DFT results

DFT (r2SCAN) gives tetragonal Fe7Co4Ga [P4/mmm] (face: (1 0 0)) a surface energy γ of the (100) face with its energetically favored termination of 1.68 J m-2 and a work function Φ of the (100) surface (lowest-energy termination) of 4.54 eV.
DFT (r2SCAN) gives Sr2Nb5O9 [P4/mmm] (face: (1 0 0)) a surface energy γ of the (100) face with its energetically favored termination of 0.83 J m-2.
DFT (r2SCAN) predicts that cubic scandium dodecaboride (face: (1 0 0)) has a surface energy γ of the (100) face with its energetically favored termination of 2.32 J m-2 and a work function Φ of the (100) surface (lowest-energy termination) of 4.00 eV.
DFT (r2SCAN) gives cubic BaSrTa2O6 [Fm-3m] (face: (1 0 0)) a surface energy γ of the (100) face with its energetically favored termination of 0.36 J m-2 and a work function Φ of the (100) surface (lowest-energy termination) of 1.63 eV.
DFT (r2SCAN) gives monoclinic NaZnGe [P2_1/c] (face: (1 0 0)) a surface energy γ of the (100) face with its energetically favored termination of 0.44 J m-2.
r²SCAN+rVV10 gives cubic TiV2O4 [Fd-3m] (face: (1 0 0)) a surface energy γ of the (100) face with its energetically favored termination of 1.57 J m-2.
DFT (r2SCAN) gives Cr3Si-type Nb3Os (face: (1 0 0)) a surface energy γ of the (100) face with its energetically favored termination of 2.77 J m-2 and a work function Φ of the (100) surface (lowest-energy termination) of 3.76 eV.